Relaxed structures from a DFT study of the reaction O-H* + GaMe2(OiPr) → O-GaMe(OiPr)* + CH4 (first ligand exchange) on hydroxylated β-Ga2O3(010), with 5.8 terminal OH and 5.8 bridging OH per nm²

They can include metastable forms and reference structures, such as a clean host or a free molecule. Learned potentials proposed many of the starting structures, and made any amorphous part.

A molecule (C5GaH13O), relaxed in r2SCAN+rVV10:
20
C5GaH13O
Ga -1.395 0.232 -0.48
C -1.977 -1.464 0.288
H -2.774 -1.911 -0.307
H -2.376 -1.291 1.291
H -1.155 -2.174 0.371
C -2.404 1.676 -1.293
H -3.107 2.108 -0.578
H -1.725 2.456 -1.634
H -2.986 1.316 -2.143
C 2.674 0.034 -0.529
C 1.327 -0.282 0.098
C 1.356 -0.116 1.61
O 0.363 0.589 -0.473
H 2.624 -0.08 -1.612
H 2.95 1.068 -0.308
H 3.452 -0.626 -0.142
H 1.074 -1.33 -0.132
H 2.108 -0.762 2.067
H 1.587 0.922 1.862
H 0.385 -0.366 2.044

A slab (C5Ga49H45O89), relaxed in r2SCAN+rVV10 with the first 64 atoms held:
188
Lattice="11.595 0 0 -2.9132 11.8541 0 0 0 27.5" pbc="T T F"
H 0.086 2.013 6
H 5.876 2.017 6.003
H 3.481 5.823 6.08
H 9.279 5.826 6.08
H 0.776 6.104 6.14
H 6.575 6.106 6.142
H 3.143 9.469 6.338
H 8.938 9.467 6.337
O 2.661 6.245 6.365
O 8.458 6.245 6.366
O -0.102 5.953 6.536
O 5.697 5.956 6.537
O 2.764 10.25 6.752
O 8.56 10.249 6.751
O -0.211 1.915 6.909
O 5.583 1.913 6.912
H -0.789 7.461 7.334
H 5.008 7.463 7.335
H 4.661 0.448 7.402
H 10.461 0.448 7.402
H -1.98 11.414 7.382
H 3.818 11.414 7.382
H 4.384 3.201 7.571
H 10.173 3.206 7.567
Ga 0.117 4.928 8.009
Ga 5.914 4.929 8.009
Ga 2.827 6.977 7.999
Ga 8.624 6.977 8
O 1.466 0.061 8.066
O 7.263 0.061 8.067
O -1.32 7.886 8.054
O 4.477 7.888 8.054
O 1.3 11.826 8.139
O 7.098 11.827 8.137
O 1.547 3.789 8.156
O 7.344 3.789 8.156
O 4.306 3.982 8.152
O 10.102 3.982 8.155
O 1.374 8.075 8.207
O 7.172 8.075 8.207
Ga 1.709 9.922 8.244
Ga 7.506 9.922 8.243
Ga 1.116 1.959 8.26
Ga 6.912 1.959 8.261
Ga 2.921 4.041 9.534
Ga 8.717 4.042 9.535
Ga 4.236 1.048 9.645
Ga 10.034 1.049 9.644
O 2.686 2.036 9.598
O 8.483 2.036 9.598
O 0.06 5.902 9.586
O 5.857 5.903 9.587
O 2.857 5.961 9.554
O 8.654 5.961 9.555
Ga -0.029 7.827 9.558
Ga 5.768 7.827 9.558
O 0.17 9.835 9.603
O 5.967 9.835 9.604
Ga -1.381 10.825 9.586
Ga 4.416 10.825 9.586
O 2.834 9.941 9.747
O 8.632 9.941 9.747
O 0.026 1.931 9.768
O 5.823 1.93 9.769
O 4.151 3.986 11.046
O 9.95 3.984 11.048
O 4.508 7.881 11.042
O 7.34 3.847 11.13
O 1.542 3.863 11.129
Ga 5.765 4.839 11.067
Ga -0.037 4.856 11.087
Ga 2.896 7.009 11.069
Ga 8.705 7.003 11.072
O -1.282 7.875 11.067
O 7.131 8.01 11.141
O -1.407 11.82 11.149
O 4.269 0.042 11.186
O 10.08 0.041 11.181
Ga 1.331 1.879 11.21
Ga 7.126 1.866 11.217
O 1.329 8.011 11.15
Ga 1.549 9.981 11.216
Ga 7.347 9.985 11.208
O 4.397 11.809 11.158
O 8.572 2.049 12.64
O 2.768 2.072 12.641
Ga 8.786 4.036 12.564
Ga 2.976 4.064 12.553
O 0.053 5.901 12.604
O 5.859 5.901 12.571
O 2.83 5.982 12.6
O 8.631 5.96 12.59
Ga -0.131 7.814 12.63
Ga 5.676 7.813 12.564
O 5.893 9.797 12.642
Ga 4.343 1.069 12.722
Ga 10.151 1.071 12.709
O 5.965 1.913 12.735
O 0.157 1.956 12.727
O 0.092 9.793 12.651
O 8.512 9.925 12.745
Ga -1.474 10.804 12.689
Ga 4.314 10.803 12.709
O 2.704 9.929 12.753
O 4.284 3.99 13.985
O 10.089 3.968 14.005
O 4.417 7.857 14.042
O 7.427 3.869 14.144
Ga 0.053 4.907 14.142
Ga 5.881 4.862 14.072
Ga 2.818 6.998 14.134
Ga 8.648 6.963 14.126
O -1.359 7.836 14.122
O 1.474 0.003 14.203
O 4.268 0.037 14.243
O 10.084 0.04 14.229
Ga 1.399 1.928 14.214
Ga 7.215 1.882 14.241
O 1.628 3.934 14.167
O 1.254 7.952 14.227
O 7.085 7.957 14.183
Ga 1.417 9.959 14.238
Ga 7.235 9.969 14.213
O 4.363 11.821 14.259
Ga 3.194 3.988 15.493
Ga 8.995 3.969 15.524
Ga 5.578 7.846 15.527
O 5.84 1.961 15.648
O 8.605 2.134 15.617
O 2.78 2.157 15.593
O 8.553 5.827 15.601
O 5.866 5.921 15.578
O 5.852 9.719 15.558
O -0.007 9.752 15.57
O 0.087 1.976 15.735
O -0.011 5.917 15.688
O 2.868 5.897 15.66
Ga -0.24 7.858 15.746
O 2.726 9.901 15.733
Ga 4.221 1.039 15.797
Ga 10.049 1.031 15.79
O 8.515 9.973 15.794
Ga 4.386 10.788 15.799
Ga -1.414 10.87 15.757
H 5.781 2.741 16.23
H 5.449 5.455 16.335
H 8.945 6.341 16.346
H 0.657 1.554 16.426
H -0.506 5.379 16.375
H 3.411 6.323 16.358
H 2.198 10.277 16.471
H 7.957 10.473 16.459
H 9.079 8.527 16.615
O 4.484 4.03 16.872
O 9.671 7.792 16.879
O 10.071 4.249 17.013
O 4.714 7.57 17.125
O 1.505 0.145 17.195
O 4.397 0.04 17.294
H 10.552 3.466 17.295
H 2.428 7.848 17.269
O 7.286 11.832 17.262
O 4.561 11.462 17.46
O 0.43 7.867 17.605
H 4.541 8.378 17.618
H 6.387 11.684 17.619
H 6.689 0.089 17.748
H 0.603 11.789 17.683
H 4.162 3.951 17.774
H -2.108 11.754 17.814
H 1.609 5.55 17.938
C 1.753 7.695 18.111
C 1.942 6.291 18.668
Ga -1.177 7.907 18.696
H 1.929 9.761 18.745
H 2.997 6.122 18.898
H -1.166 5.373 19.119
H -0.819 10.426 19.118
C 2.046 8.757 19.156
H 9.048 10.025 19.179
C -1.543 9.681 19.448
H 3.066 8.654 19.536
H 1.361 6.156 19.583
C -1.49 6.25 19.676
H 9.035 6.143 19.875
H 1.367 8.654 20.009
H -1.505 9.631 20.539
H -0.981 6.276 20.642

A slab (C5Ga49H45O89), relaxed in r2SCAN+rVV10 with the first 64 atoms held:
188
Lattice="11.595 0 0 -2.9132 11.8541 0 0 0 27.5" pbc="T T F"
H 0.086 2.013 6
H 5.876 2.017 6.003
H 3.481 5.823 6.08
H 9.279 5.826 6.08
H 0.776 6.104 6.14
H 6.575 6.106 6.142
H 3.143 9.469 6.338
H 8.938 9.467 6.337
O 2.661 6.245 6.365
O 8.458 6.245 6.366
O -0.102 5.953 6.536
O 5.697 5.956 6.537
O 2.764 10.25 6.752
O 8.56 10.249 6.751
O -0.211 1.915 6.909
O 5.583 1.913 6.912
H -0.789 7.461 7.334
H 5.008 7.463 7.335
H 4.661 0.448 7.402
H 10.461 0.448 7.402
H -1.98 11.414 7.382
H 3.818 11.414 7.382
H 4.384 3.201 7.571
H 10.173 3.206 7.567
Ga 0.117 4.928 8.009
Ga 5.914 4.929 8.009
Ga 2.827 6.977 7.999
Ga 8.624 6.977 8
O 1.466 0.061 8.066
O 7.263 0.061 8.067
O -1.32 7.886 8.054
O 4.477 7.888 8.054
O 1.3 11.826 8.139
O 7.098 11.827 8.137
O 1.547 3.789 8.156
O 7.344 3.789 8.156
O 4.306 3.982 8.152
O 10.102 3.982 8.155
O 1.374 8.075 8.207
O 7.172 8.075 8.207
Ga 1.709 9.922 8.244
Ga 7.506 9.922 8.243
Ga 1.116 1.959 8.26
Ga 6.912 1.959 8.261
Ga 2.921 4.041 9.534
Ga 8.717 4.042 9.535
Ga 4.236 1.048 9.645
Ga 10.034 1.049 9.644
O 2.686 2.036 9.598
O 8.483 2.036 9.598
O 0.06 5.902 9.586
O 5.857 5.903 9.587
O 2.857 5.961 9.554
O 8.654 5.961 9.555
Ga -0.029 7.827 9.558
Ga 5.768 7.827 9.558
O 0.17 9.835 9.603
O 5.967 9.835 9.604
Ga -1.381 10.825 9.586
Ga 4.416 10.825 9.586
O 2.834 9.941 9.747
O 8.632 9.941 9.747
O 0.026 1.931 9.768
O 5.823 1.93 9.769
O 4.153 3.989 11.05
O 9.951 3.985 11.048
O 4.509 7.879 11.045
O 7.339 3.849 11.129
O 1.545 3.864 11.132
Ga 5.766 4.847 11.078
Ga -0.036 4.857 11.09
Ga 2.895 7.01 11.065
Ga 8.706 7.005 11.069
O -1.281 7.877 11.066
O 1.326 8.01 11.147
O 7.131 8.008 11.142
O -1.408 11.823 11.148
O 4.269 0.041 11.183
O 10.08 0.04 11.18
Ga 1.33 1.884 11.211
Ga 7.126 1.869 11.213
Ga 1.545 9.979 11.212
Ga 7.347 9.984 11.208
O 4.394 11.811 11.154
O 8.572 2.046 12.632
O 2.771 2.076 12.641
Ga 8.784 4.041 12.563
Ga 2.986 4.067 12.563
O 0.05 5.899 12.609
O 5.858 5.898 12.591
O 2.83 5.984 12.595
O 8.631 5.964 12.586
Ga -0.136 7.815 12.632
Ga 5.676 7.808 12.569
O 0.086 9.801 12.646
O 5.894 9.792 12.639
Ga 4.339 1.066 12.716
Ga 10.157 1.074 12.705
O 5.959 1.917 12.738
O 0.164 1.957 12.732
O 2.7 9.924 12.746
O 8.509 9.925 12.749
Ga -1.48 10.81 12.69
Ga 4.312 10.794 12.697
O 4.284 3.991 14.005
O 10.086 3.964 14.005
O 4.411 7.868 14.045
O 7.429 3.866 14.129
Ga 0.05 4.903 14.148
Ga 5.882 4.861 14.106
Ga 2.804 7.018 14.115
Ga 8.641 6.969 14.12
O -1.371 7.849 14.118
O 1.485 0.01 14.204
O 4.278 0.038 14.24
O 10.094 0.043 14.225
Ga 1.421 1.934 14.22
Ga 7.222 1.875 14.216
O 1.627 3.931 14.179
O 1.235 7.962 14.207
O 7.073 7.956 14.196
Ga 1.406 9.959 14.226
Ga 7.225 9.972 14.214
O 4.38 11.805 14.24
Ga 3.183 4.018 15.522
Ga 8.974 3.969 15.515
Ga 5.555 7.839 15.534
O 8.609 2.128 15.602
O 2.834 2.165 15.59
O 8.534 5.827 15.586
O 2.818 5.932 15.629
O 5.852 5.903 15.629
O 5.85 9.722 15.567
O -0.009 9.756 15.571
O 0.108 1.976 15.739
O 5.919 1.961 15.737
O -0.038 5.924 15.686
Ga -0.264 7.863 15.748
O 2.723 9.878 15.72
Ga 4.269 1.046 15.789
Ga 10.065 1.044 15.777
O 8.511 9.993 15.795
Ga 4.374 10.768 15.786
Ga -1.41 10.88 15.759
H 5.317 5.41 16.314
H 8.916 6.343 16.335
H 3.329 6.365 16.346
H 0.67 1.554 16.438
H 6.477 1.57 16.445
H -0.528 5.388 16.377
H 2.183 10.213 16.465
H 7.949 10.481 16.462
H 9.048 8.545 16.589
O 9.627 7.801 16.861
O 4.248 4.317 17.018
O 10.034 4.255 17.014
O 4.573 7.737 17.092
O 1.517 0.159 17.195
O 4.394 0.057 17.305
H 10.501 3.476 17.33
H 2.391 7.888 17.326
O 4.391 11.829 17.267
O 7.256 11.849 17.259
H 4.682 3.531 17.361
O 0.375 7.88 17.612
H 6.361 11.734 17.623
H 0.585 11.832 17.67
H 5.01 7.236 17.787
H -2.057 11.746 17.847
H 3.593 11.687 17.794
H 1.582 5.577 17.967
C 1.694 7.723 18.146
C 1.875 6.323 18.706
Ga -1.238 7.922 18.684
H 1.79 9.79 18.782
H 2.918 6.142 18.975
H -1.268 5.39 19.118
H 8.989 10.058 19.111
H -0.869 10.433 19.144
C 1.953 8.792 19.194
C -1.622 9.698 19.429
H 1.261 6.182 19.599
H 2.983 8.726 19.551
C 10.012 6.273 19.669
H 8.94 6.184 19.866
H 1.287 8.664 20.054
H -1.642 9.64 20.519
H -1.077 6.296 20.637

A slab (C5Ga49H45O89), relaxed in r2SCAN+rVV10 with the first 64 atoms held:
188
Lattice="11.595 0 0 -2.9132 11.8541 0 0 0 27.5" pbc="T T F"
H 0.086 2.013 6
H 5.876 2.017 6.003
H 3.481 5.823 6.08
H 9.279 5.826 6.08
H 0.776 6.104 6.14
H 6.575 6.106 6.142
H 3.143 9.469 6.338
H 8.938 9.467 6.337
O 2.661 6.245 6.365
O 8.458 6.245 6.366
O -0.102 5.953 6.536
O 5.697 5.956 6.537
O 2.764 10.25 6.752
O 8.56 10.249 6.751
O -0.211 1.915 6.909
O 5.583 1.913 6.912
H -0.789 7.461 7.334
H 5.008 7.463 7.335
H 4.661 0.448 7.402
H 10.461 0.448 7.402
H -1.98 11.414 7.382
H 3.818 11.414 7.382
H 4.384 3.201 7.571
H 10.173 3.206 7.567
Ga 0.117 4.928 8.009
Ga 5.914 4.929 8.009
Ga 2.827 6.977 7.999
Ga 8.624 6.977 8
O 1.466 0.061 8.066
O 7.263 0.061 8.067
O -1.32 7.886 8.054
O 4.477 7.888 8.054
O 1.3 11.826 8.139
O 7.098 11.827 8.137
O 1.547 3.789 8.156
O 7.344 3.789 8.156
O 4.306 3.982 8.152
O 10.102 3.982 8.155
O 1.374 8.075 8.207
O 7.172 8.075 8.207
Ga 1.709 9.922 8.244
Ga 7.506 9.922 8.243
Ga 1.116 1.959 8.26
Ga 6.912 1.959 8.261
Ga 2.921 4.041 9.534
Ga 8.717 4.042 9.535
Ga 4.236 1.048 9.645
Ga 10.034 1.049 9.644
O 2.686 2.036 9.598
O 8.483 2.036 9.598
O 0.06 5.902 9.586
O 5.857 5.903 9.587
O 2.857 5.961 9.554
O 8.654 5.961 9.555
Ga -0.029 7.827 9.558
Ga 5.768 7.827 9.558
O 0.17 9.835 9.603
O 5.967 9.835 9.604
Ga -1.381 10.825 9.586
Ga 4.416 10.825 9.586
O 2.834 9.941 9.747
O 8.632 9.941 9.747
O 0.026 1.931 9.768
O 5.823 1.93 9.769
O 4.153 3.98 11.044
O 9.947 3.984 11.047
O -1.291 7.88 11.043
O 1.542 3.847 11.127
O 7.34 3.859 11.131
Ga -0.034 4.838 11.066
Ga 5.761 4.848 11.077
Ga 2.906 7.004 11.071
Ga 8.691 7.008 11.071
O 4.514 7.878 11.063
O 1.335 8.012 11.143
O 7.125 8.013 11.149
O 4.282 0.043 11.185
O 10.067 0.044 11.186
Ga 1.33 1.863 11.214
Ga 7.128 1.874 11.216
Ga 1.553 9.988 11.213
Ga 7.345 9.984 11.214
O -1.4 11.807 11.158
O 4.393 11.816 11.155
O 2.774 2.05 12.642
Ga 2.981 4.036 12.552
Ga 8.774 4.057 12.555
O 0.061 5.904 12.567
O 5.852 5.905 12.583
O 2.83 5.959 12.588
O 8.626 5.977 12.601
Ga -0.119 7.815 12.562
Ga 5.665 7.819 12.622
O 0.098 9.792 12.646
Ga 4.357 1.073 12.718
Ga 10.137 1.068 12.725
O 0.163 1.915 12.728
O 5.962 1.948 12.728
O 8.565 2.073 12.651
O 5.889 9.796 12.65
O 8.502 9.929 12.749
Ga -1.48 10.8 12.709
Ga 4.324 10.813 12.707
O 2.717 9.929 12.751
O 4.288 3.987 13.991
O 10.081 3.999 13.988
O -1.374 7.849 14.044
O 1.627 3.876 14.135
Ga 0.082 4.869 14.07
Ga 5.856 4.914 14.111
Ga 2.853 6.947 14.133
Ga 8.62 6.992 14.136
O 4.442 7.817 14.118
O 4.274 0.038 14.236
O 7.254 0.003 14.233
O 10.055 0.038 14.246
Ga 1.392 1.88 14.238
Ga 7.195 1.918 14.243
O 7.422 3.934 14.181
O 7.057 7.945 14.217
O 1.298 7.95 14.194
Ga 1.449 9.97 14.225
Ga 7.221 9.959 14.232
O -1.442 11.819 14.257
Ga 3.192 3.948 15.492
Ga 9.002 3.988 15.501
Ga -0.212 7.847 15.528
O 5.802 9.743 15.548
O 0.01 1.974 15.627
O 5.806 1.971 15.633
O 2.755 2.133 15.627
O 8.571 2.166 15.615
O 2.778 5.804 15.626
O 0.083 5.919 15.582
O 0.057 9.719 15.559
O 5.807 5.925 15.662
O 8.673 5.898 15.67
Ga 5.573 7.868 15.73
O 8.528 9.895 15.729
Ga 4.202 1.024 15.799
Ga 9.999 1.027 15.811
O 2.725 9.973 15.797
Ga -1.411 10.785 15.797
Ga 4.4 10.869 15.796
H -0.043 2.749 16.214
H 5.742 2.743 16.226
H -0.341 5.455 16.337
H 3.189 6.349 16.343
H 5.379 5.382 16.369
H 9.222 6.325 16.363
H 8.002 10.295 16.459
H 2.181 10.469 16.474
H 3.298 8.53 16.619
O 4.489 3.992 16.871
O 10.294 4.044 16.881
O 3.882 7.78 16.863
O -1.071 7.568 17.13
O 10.244 0.027 17.295
H 8.227 7.89 17.26
O 1.504 11.844 17.269
O 4.594 11.712 17.37
O -1.243 11.475 17.453
O 6.231 7.834 17.603
H -1.246 8.379 17.617
H 0.855 0.05 17.741
H 6.678 0.233 17.686
H 0.622 11.677 17.653
H 6.45 11.745 17.688
H 9.973 3.927 17.779
H 4.17 3.972 17.778
H 7.505 5.581 18.009
C 7.562 7.736 18.11
C 7.814 6.361 18.709
Ga 4.621 7.781 18.681
H 7.646 9.824 18.69
H 8.877 6.24 18.93
H 5.074 5.271 19.084
C 7.816 8.838 19.125
H 3.331 5.625 19.167
H 4.849 10.246 19.344
C 4.329 5.985 19.434
H 3.168 9.737 19.417
H 8.844 8.793 19.493
H 7.252 6.233 19.637
C 4.194 9.428 19.636
H 7.152 8.724 19.988
H 4.38 6.014 20.525
H 4.27 9.267 20.713

A slab (C5Ga49H45O89), relaxed in r2SCAN+rVV10 with the first 64 atoms held:
188
Lattice="11.595 0 0 -2.9132 11.8541 0 0 0 27.5" pbc="T T F"
H 0.086 2.013 6
H 5.876 2.017 6.003
H 3.481 5.823 6.08
H 9.279 5.826 6.08
H 0.776 6.104 6.14
H 6.575 6.106 6.142
H 3.143 9.469 6.338
H 8.938 9.467 6.337
O 2.661 6.245 6.366
O 8.458 6.245 6.366
O -0.102 5.953 6.536
O 5.697 5.956 6.538
O 2.764 10.25 6.752
O 8.56 10.249 6.75
O -0.211 1.915 6.909
O 5.583 1.913 6.912
H -0.789 7.461 7.334
H 5.008 7.463 7.335
H 4.661 0.448 7.402
H 10.461 0.448 7.402
H -1.98 11.414 7.382
H 3.818 11.414 7.382
H 4.384 3.201 7.571
H 10.173 3.206 7.567
Ga 0.117 4.928 8.009
Ga 5.914 4.929 8.009
Ga 2.827 6.977 7.999
Ga 8.624 6.977 8
O 1.466 0.061 8.066
O 7.262 0.062 8.067
O -1.32 7.886 8.054
O 4.476 7.888 8.054
O 1.3 11.826 8.138
O 7.098 11.827 8.137
O 1.547 3.789 8.156
O 7.344 3.789 8.156
O 4.306 3.982 8.152
O 10.102 3.982 8.155
O 1.374 8.075 8.206
O 7.172 8.075 8.206
Ga 1.709 9.922 8.244
Ga 7.506 9.922 8.244
Ga 1.116 1.959 8.26
Ga 6.912 1.959 8.261
Ga 2.921 4.041 9.534
Ga 8.717 4.042 9.535
Ga 4.236 1.048 9.644
Ga 10.034 1.049 9.644
O 2.686 2.036 9.598
O 8.483 2.036 9.598
O 0.06 5.902 9.586
O 5.857 5.903 9.587
O 2.857 5.961 9.554
O 8.654 5.961 9.554
Ga -0.03 7.827 9.558
Ga 5.768 7.827 9.558
O 0.17 9.834 9.603
O 5.967 9.835 9.604
Ga -1.381 10.825 9.586
Ga 4.416 10.825 9.586
O 2.834 9.941 9.747
O 8.632 9.941 9.747
O 0.026 1.931 9.768
O 5.823 1.93 9.769
O 9.947 3.979 11.049
O -1.292 7.885 11.04
O 4.509 7.875 11.044
O 1.541 3.85 11.135
O 7.338 3.848 11.134
O 4.149 3.982 11.051
Ga -0.036 4.84 11.07
Ga 5.761 4.844 11.079
Ga 2.898 7.003 11.071
Ga 8.697 7.003 11.073
O 1.33 8.016 11.139
O 7.129 8.009 11.139
O 4.275 0.046 11.186
O 10.072 0.046 11.187
Ga 1.329 1.874 11.219
Ga 7.127 1.871 11.221
Ga 1.548 9.99 11.209
Ga 7.346 9.989 11.212
O -1.4 11.818 11.152
O 4.394 11.815 11.155
Ga 2.986 4.049 12.572
Ga 8.781 4.046 12.564
O 0.043 5.907 12.57
O 5.848 5.887 12.593
O 2.811 5.967 12.591
O 8.621 5.963 12.592
Ga -0.128 7.822 12.566
Ga 5.677 7.804 12.572
O 0.089 9.809 12.649
O 5.894 9.794 12.642
Ga 4.351 1.069 12.72
Ga 10.152 1.061 12.73
O 0.173 1.92 12.743
O 5.967 1.927 12.75
O 2.774 2.059 12.655
O 8.574 2.057 12.658
O 2.705 9.944 12.745
O 8.505 9.938 12.745
Ga -1.484 10.818 12.704
Ga 4.325 10.801 12.701
O 4.276 3.998 14.012
O 10.09 4 14.003
O -1.416 7.862 14.023
O 4.39 7.86 14.018
Ga 0.079 4.894 14.088
Ga 5.869 4.87 14.124
Ga 2.804 6.98 14.126
Ga 8.6 6.959 14.138
O 10.07 0.027 14.25
Ga 7.223 1.895 14.249
O 1.631 3.912 14.171
O 7.445 3.906 14.17
O 7.043 7.938 14.166
O 1.241 7.959 14.154
Ga 7.236 9.948 14.23
Ga 1.44 9.961 14.223
O 4.374 11.824 14.241
O 4.267 0.038 14.253
Ga 1.415 1.909 14.255
O -1.432 11.831 14.259
Ga 9.006 3.991 15.519
Ga -0.297 7.849 15.532
Ga 5.494 7.838 15.543
O 8.589 2.15 15.644
O 2.792 2.173 15.623
Ga 3.201 4.02 15.551
O 2.827 5.925 15.65
O 5.871 5.934 15.638
O 0.096 5.958 15.605
O 0.063 9.701 15.603
O 5.842 9.692 15.581
O 0.041 1.965 15.654
O 5.859 1.984 15.66
O 8.656 5.888 15.671
O 2.762 9.912 15.721
O 8.536 9.88 15.739
Ga 10.03 1.016 15.816
Ga 4.246 1.08 15.766
Ga -1.416 10.775 15.774
Ga 4.416 10.822 15.793
H -0.044 2.759 16.218
H -0.349 5.467 16.337
H 5.364 5.453 16.352
H 3.322 6.396 16.372
H 9.179 6.395 16.359
H 2.235 10.157 16.5
H 8.015 10.33 16.453
H 6.177 2.166 16.592
O 10.345 4.039 16.856
O 4.288 4.298 17.009
O -1.36 7.529 17.019
O 4.452 7.561 17.04
O 7.38 11.827 17.269
O 4.22 0.164 17.371
H -1.758 8.306 17.421
O -1.215 11.476 17.43
O 4.64 11.559 17.413
H 4.683 3.537 17.455
H 4.17 8.348 17.512
H 0.332 11.804 17.518
H 7.071 0.524 17.618
H 7.44 4.266 17.556
H 6.494 11.629 17.632
H 0.952 0.165 17.711
H 10.046 4.01 17.769
O 6.086 2.131 18.231
H 8.782 2.129 18.397
H 2.674 2.486 18.579
C 7.077 4.306 18.59
H 6.137 4.857 18.577
Ga 4.734 1.061 19.098
C 6.905 2.895 19.127
H 7.801 4.871 19.183
C 8.242 2.205 19.344
C 3.189 2.2 19.499
H 8.104 1.193 19.728
H 3.435 11.023 19.657
H 3.489 3.119 20.007
H 2.478 1.677 20.141
H 8.854 2.762 20.058
H 6.39 2.966 20.099
C 2.634 11.524 20.202
H 1.884 10.783 20.486
H 5.961 0.086 21.123

A slab (Ga48H32O88), relaxed in r2SCAN+rVV10 with the first 64 atoms held:
168
Lattice="11.595 0 0 -2.9132 11.8541 0 0 0 27.5" pbc="T T F"
H 0.086 2.013 6
H 5.876 2.017 6.003
H 3.481 5.823 6.08
H 9.279 5.826 6.08
H 0.776 6.104 6.14
H 6.575 6.106 6.142
H 3.143 9.469 6.338
H 8.938 9.467 6.337
O 2.661 6.245 6.366
O 8.458 6.245 6.366
O -0.102 5.953 6.536
O 5.697 5.956 6.538
O 2.764 10.25 6.752
O 8.56 10.249 6.75
O -0.211 1.915 6.909
O 5.583 1.913 6.912
H -0.789 7.461 7.334
H 5.008 7.463 7.335
H 4.661 0.448 7.402
H 10.461 0.448 7.402
H -1.98 11.414 7.382
H 3.818 11.414 7.382
H 4.384 3.201 7.571
H 10.173 3.206 7.567
Ga 0.117 4.928 8.009
Ga 5.914 4.929 8.009
Ga 2.827 6.977 7.999
Ga 8.624 6.977 8
O 1.466 0.061 8.066
O 7.262 0.062 8.067
O -1.32 7.886 8.054
O 4.476 7.888 8.054
O 1.3 11.826 8.138
O 7.098 11.827 8.137
O 1.547 3.789 8.156
O 7.344 3.789 8.156
O 4.306 3.982 8.152
O 10.102 3.982 8.155
O 1.374 8.075 8.206
O 7.172 8.075 8.206
Ga 1.709 9.922 8.244
Ga 7.506 9.922 8.244
Ga 1.116 1.959 8.26
Ga 6.912 1.959 8.261
Ga 2.921 4.041 9.534
Ga 8.717 4.042 9.535
Ga 4.236 1.048 9.644
Ga 10.034 1.049 9.644
O 2.686 2.036 9.598
O 8.483 2.036 9.598
O 0.06 5.902 9.586
O 5.857 5.903 9.587
O 2.857 5.961 9.554
O 8.654 5.961 9.554
Ga -0.03 7.827 9.558
Ga 5.768 7.827 9.558
O 0.17 9.834 9.603
O 5.967 9.835 9.604
Ga -1.381 10.825 9.586
Ga 4.416 10.825 9.586
O 2.834 9.941 9.747
O 8.632 9.941 9.747
O 0.026 1.931 9.768
O 5.823 1.93 9.769
O 4.151 3.978 11.047
O 9.948 3.978 11.047
O -1.294 7.88 11.04
O 4.504 7.88 11.04
O 1.542 3.847 11.133
O 7.339 3.847 11.133
Ga -0.035 4.837 11.068
Ga 5.762 4.838 11.068
Ga 2.897 7.002 11.073
Ga 8.694 7.002 11.073
O 1.33 8.014 11.139
O 7.128 8.015 11.139
O 4.275 0.048 11.188
O 10.073 0.048 11.188
Ga 1.33 1.868 11.22
Ga 7.127 1.868 11.22
Ga 1.55 9.992 11.213
Ga 7.347 9.993 11.213
O -1.401 11.813 11.157
O 4.396 11.813 11.158
Ga 2.984 4.041 12.561
Ga 8.782 4.041 12.561
O 0.049 5.902 12.568
O 5.846 5.903 12.568
O 2.814 5.959 12.592
O 8.612 5.959 12.592
Ga -0.127 7.819 12.565
Ga 5.67 7.819 12.564
O 0.09 9.799 12.648
O 5.888 9.799 12.648
Ga 4.354 1.064 12.733
Ga 10.151 1.064 12.732
O 0.173 1.923 12.743
O 5.97 1.922 12.743
O 2.777 2.06 12.659
O 8.574 2.06 12.659
O 2.707 9.941 12.747
O 8.504 9.941 12.747
Ga -1.478 10.813 12.714
Ga 4.32 10.813 12.714
O 4.293 4.008 14
O 10.09 4.007 14.001
O -1.416 7.843 14.019
O 4.382 7.843 14.019
Ga 0.083 4.893 14.086
Ga 5.88 4.892 14.086
Ga 2.798 6.956 14.137
Ga 8.596 6.955 14.138
O 1.638 3.91 14.17
O 7.436 3.91 14.169
O 1.244 7.943 14.162
O 7.042 7.944 14.163
Ga 1.442 9.958 14.232
Ga 7.24 9.958 14.233
O 4.263 0.032 14.253
O 10.06 0.032 14.253
Ga 1.41 1.896 14.259
Ga 7.207 1.896 14.259
O -1.437 11.827 14.265
O 4.36 11.827 14.265
Ga 3.212 3.994 15.514
Ga 9.009 3.994 15.515
Ga -0.3 7.848 15.529
Ga 5.499 7.848 15.529
O 0.02 1.967 15.643
O 5.817 1.968 15.642
O 2.781 2.166 15.635
O 8.579 2.166 15.635
O 0.108 5.951 15.61
O 5.905 5.95 15.609
O 0.039 9.693 15.584
O 5.836 9.694 15.583
O 2.858 5.887 15.677
O 8.655 5.887 15.677
O 2.736 9.89 15.741
O 8.534 9.891 15.743
Ga 4.208 1.023 15.82
Ga 10.005 1.023 15.819
Ga -1.408 10.798 15.809
Ga 4.389 10.798 15.809
H -0.041 2.746 16.225
H 5.757 2.746 16.226
H -0.348 5.463 16.336
H 5.449 5.464 16.336
H 3.39 6.396 16.359
H 9.188 6.396 16.359
H 2.203 10.308 16.46
H 8.001 10.313 16.461
O 4.534 4.043 16.869
O 10.333 4.042 16.868
O -1.358 7.516 17.02
O 4.444 7.516 17.021
O 1.521 11.846 17.284
O 7.317 11.845 17.283
H -1.75 8.295 17.423
H 4.057 8.296 17.429
O -1.24 11.534 17.44
O 4.554 11.53 17.442
H 0.851 0.097 17.727
H 6.643 0.086 17.731
H 0.647 11.69 17.683
H 6.443 11.687 17.682
H 4.232 4.023 17.78
H 10.032 4.023 17.78
